Calculated properties

Formula; Space group; System; Method; Remark; Result
Ca₂IrN₂; I4/mmm, No. 139; 193Ir Mössbauer spectrum; r2SCAN; -; "quadrupole splitting (Ir) -10.66 mm/s; field gradient Vzz (Ir) -69.1 ×10²¹ V/m²; field gradient's asymmetry (Ir) 0.00"
Sr₂IrCuN; P4/mmm, No. 123; -; r2SCAN; -; "field gradient Vzz (Ir) -55.8 ×10²¹ V/m²; field gradient's asymmetry (Ir) 0.00"
Fe2CoAuN; P4/mmm; -; r2SCAN+SOC; -; orbital moments (spins along a, Au) 0.053 μB
Sc4CoNi2; R-3m; -; r2SCAN+SOC; -; "orbital moments (spins along [0.50 1 0.29], Co) 0.037 μB; orbital moments (spins along [0.50 1 0.29], Ni) 0.004 μB; orbital moments (spins along a, Co) 0.038 μB"
Ruddlesden-Popper Sr₂HfO₄; I4/mmm, No. 139; Oᵢ, Δμ at the growth limit of lowest defect ΔH_f; r2SCAN with HSE06 band edges; "further charges may be stable; The perfect crystal gains by a distortion that a defect or a carrier set off in another calculation, so it is probably unstable at 0 K, and these numbers are for the undistorted form"; formation energy with Fermi level in mid gap 0.28 eV
Ca₃In; P6₃/mmc, No. 194; -; r2SCAN; -; "field gradient Vzz (In) 1.34 ×10²¹ V/m²; quadrupole coupling size (In) 25.0 MHz; highest NQR line (In) 4.16 MHz"
CsHgIBr₂; P2₁/m, No. 11; -; r2SCAN+rVV10; -; "quadrupole coupling size (Hg) 436 MHz; highest NQR line (Hg) 226 MHz"
BaNbSbO₆; P3̄1c, No. 163; Cr(Nb), Δμ at the growth limit of lowest defect ΔH_f; r2SCAN with HSE06 band edges; -; formation energy with Fermi level in mid gap 1.23 eV
Bi₂PdAuO₆; P2₁/c, No. 14; -; r2SCAN; -; "field gradient Vzz (Au) -12.2 ×10²¹ V/m²; field gradient's asymmetry (Au) 0.86"
SrCuSb; P63/mmc; -; GW (G₀W₀@HSE06); -; calculated least direct gap 1.28 eV
AgCu₂F₄; C2/c, No. 15; -; r2SCAN; -; universal anisotropy index 4.0
Cs₃TlHg₂Br₈; P3̄m1, No. 164; -; r2SCAN+rVV10; -; "field gradient Vzz (Hg) -19.3 ×10²¹ V/m²; field gradient's asymmetry (Hg) 0.00; quadrupole coupling size (Hg) 181 MHz; highest NQR line (Hg) 90.3 MHz"
Mo₂C; Pnnm, No. 58; -; r2SCAN; -; "least unscreened plasma energy over polarisations 5.32 eV; lowest plasmon 23.37 eV"
tetragonal BaMoO₄; -; Nb(Mo), Δμ at the growth limit of lowest defect ΔH_f; r2SCAN with HSE06 band edges; -; formation energy with Fermi level in mid gap 0.94 eV
Nb₃Fe₇CoAl; P3m1, No. 156; -; r2SCAN+SOC; -; "orbital moments (spins along c, Al) -0.003 μB; orbital moments (spins along a, Al) -0.004 μB"
Fe₂Pd₆Zn; Fmmm, No. 69; -; r2SCAN+SOC; -; "magnetic anisotropy constant 0.47 MJ/m³; magnetic anisotropy energy 0.19 meV per magnetic atom"
HgCd₄O₅; C2/m, No. 12; -; r2SCAN; -; "field gradient Vzz (Hg) 4.31 ×10²¹ V/m²; field gradient's asymmetry (Hg) 0.67; quadrupole coupling size (Hg) 40.3 MHz; highest NQR line (Hg) 21.6 MHz"
PbAs₂O₆; P3̄1m, No. 162; C(O), Δμ at the growth limit of lowest defect ΔH_f; r2SCAN with HSE06 band edges; -; formation energy with Fermi level at valence band top (charge +2) 1.88 eV
AgZnF3; Pm-3m; holes; HSE06+SOC; -; "Seebeck coefficient at 300 K (doping 1e+18 per cm³) 825 μV/K; Seebeck coefficient at 300 K (doping 1e+19 per cm³) 627 μV/K; Seebeck coefficient at 300 K (doping 1e+20 per cm³) 429 μV/K; Seebeck coefficient at 300 K (doping 1e+21 per cm³) 235 μV/K"
bixbyite In₂O₃; Ia3̄, No. 206; Zr(In), 24d site (0.28, 0, 0.25); r2SCAN with HSE06 band edges; "further charges may be stable; Its formation energy is below zero at every Fermi level, so either the crystal takes up this defect in bulk, or a competing phase that would limit it isn't listed"; transition level above valence band (+1/0) 2.57 eV
Ca₂LaPd; Cmcm, No. 63; -; r2SCAN; -; "nearest neighbours (La–Pd) 2.85 Å; nearest neighbours (Ca–Pd) 3.08 Å"
CuAl₂AsSe₂; I4̄m2, No. 119; -; r2SCAN; signs depend on the cell's orientation; "ions' part of the Pockels coefficient (r51) -0.11 pm/V; ions' part of the Pockels coefficient (r13) 0.22 pm/V"
ScIr₂Al₂; P4/mbm, No. 127; 193Ir Mössbauer spectrum; r2SCAN; -; "quadrupole splitting (Ir) -4.20 mm/s; field gradient Vzz (Ir) -27.2 ×10²¹ V/m²; field gradient's asymmetry (Ir) 0.04"
Na₂TlTbCl₆; R3, No. 146; -; HSE06; 4f levels left out; "calculated band gap with spin-orbit coupling 5.06 eV; calculated least direct gap with spin-orbit coupling 5.09 eV"
LaIrAuGa₂; P4/nmm, No. 129; -; r2SCAN; -; "field gradient Vzz (Ir) -7.34 ×10²¹ V/m²; field gradient's asymmetry (Ir) 0.00"
TaCoNi₄; P6/mmm, No. 191; -; r2SCAN+SOC; -; "magnetic anisotropy constant -1.07 MJ/m³; magnetic anisotropy energy -0.46 meV per magnetic atom"
La₄Si₂O₇S₃; I4₁/amd, No. 141; substitutional vanadium on the lanthanum site, Wyck. 16h, x/a = 0, y/b = 0.01, z/c = 0.34, allowed chemical potentials that minimize the defect's E_f; r2SCAN with HSE06 band edges; further charges may be stable; "formation energy with Fermi level at valence band top (charge +2) 1.02 eV; formation energy with Fermi level at valence band top (charge +1) 1.11 eV"
YWN3; C2/c; interstitial W; r2SCAN with HSE06 band edges; further charges may be stable; classical barrier to nonradiative capture (hole capture at charge +2) 0.27 eV
Au; Fm-3m; -; r2SCAN; -; lowest plasmon 22.71 eV
interface between Fe₅Si₃ and Si(001), with Al segregated at the interface; -; -; r2SCAN; -; interface energy 0.97 J/m²
cubic PbSe(110)/monoclinic As₂Te₃(201) heterostructure; -; -; r2SCAN+rVV10 with HSE06 band edges; this method missed its lab check; "valence offset (film less substrate) 0.38 eV; conduction offset (film less substrate) -0.05 eV"
YCoNiP2; I-4m2; -; r2SCAN+SOC; -; orbital moments (spins along c, Ni) 0.019 μB